According to PBEsol, cubic calcium copper oxide (CaCu$_3$O$_4$) (Pm-3n) has a density of states within about 0.4 eV of the Fermi level of 0.399 states/eV per atom.
At the r2SCAN level, a neutral Ni vacancy defect (next to 1 Al and 11 Ni) in tetragonal intermetallic Ni$_8$Al (I4/mmm) (27-atom supercell) shows a density of states within about 0.4 eV of the Fermi level of 1.005 states/eV per atom, a spin polarisation near the Fermi level of -62.35 %, a net spin moment of the cell of 12.58 μB and a largest spin moment on one atom of 0.679 μB.
According to HSEsol, neutral He in an interstitial position in tetragonal intermetallic MgRh$_4$Al$_3$ (P4/mmm) (32-atom supercell) has a density of states within about 0.4 eV of the Fermi level of 0.150 states/eV per atom.
According to r2SCAN+SOC, a neutral As vacancy defect (site 1 of 3) in tetragonal strontium magnesium copper arsenide (Sr$_2$MgCu$_3$As$_4$) (P-4m2) (40-atom supercell) has a density of states within about 0.4 eV of the Fermi level of 0.155 states/eV per atom.
According to HSE06, I replacing Se in tetragonal magnesium copper tin selenide (MgCu$_2$SnSe$_4$) (P-42m) (with 12.5% iodine) has a density of states within about 0.4 eV of the Fermi level of 0.160 states/eV per atom.
At the mTASK level, rhombohedral Ga$_5$N$_4$P (R3m) shows a density of states within about 0.4 eV of the Fermi level of 0.034 states/eV per atom.
At the r2SCAN level, TiV6Mo5 (Cmmm) shows a density of states within about 0.4 eV of the Fermi level of 1.069 states/eV per atom.
According to optPBE-vdW, orthorhombic chromium nickel phosphide (CrNiP) (Pnma) (remark: not the ground state) has a density of states within about 0.4 eV of the Fermi level of 0.922 states/eV per atom, a spin polarisation near the Fermi level of 12.77 % and a largest spin moment on one atom of 1.244 μB.
At the r2SCAN+D3(BJ) level, neutral H in an interstitial position in tetragonal intermetallic MgZr$_2$Ti (P4/mmm) (36-atom supercell) shows a density of states within about 0.4 eV of the Fermi level of 0.804 states/eV per atom.
According to LDA, Nb substituting for Sb (site 1 of 2) in Sc4Sb3Se (Cmmm) (1 in 12) has a density of states within about 0.4 eV of the Fermi level of 0.439 states/eV per atom.
According to vdW-DF-C09, tetragonal silver zinc manganese sulfide (AgZn$_2$MnS$_4$) (I-42m) has a density of states within about 0.4 eV of the Fermi level of 0.292 states/eV per atom, a spin polarisation near the Fermi level of 98.03 % and a largest spin moment on one atom of 3.813 μB.
At the PBEsol level, Ta2NiPd11Al2 (I4/mmm) shows a density of states within about 0.4 eV of the Fermi level of 0.205 states/eV per atom and an energy of mixing from TaPd6Al and TaNi6Al in the P4/mmm structure of 1.699 meV/atom.
At the r2SCAN level, orthorhombic intermetallic Y$_5$Rh$_2$Au (Fmmm) shows a density of states within about 0.4 eV of the Fermi level of 0.814 states/eV per atom.
At the PBEsol level, In replacing Ga in tetragonal intermetallic NiGa$_4$Al (I4/mcm) (1 out of 16) (remark: doubtful) shows a density of states within about 0.4 eV of the Fermi level of 0.232 states/eV per atom.
According to TM, Au replacing Mg in spinel Mg$_2$VO$_4$ (1 out of 8) has a density of states within about 0.4 eV of the Fermi level of 0.274 states/eV per atom, a spin polarisation near the Fermi level of 97.64 %, a net spin moment of the cell of 3 μB and a largest spin moment on one atom of 0.748 μB.
At the LDA level, CaMg3CuSe5 (Imm2) shows a density of states within about 0.4 eV of the Fermi level of 0.373 states/eV per atom.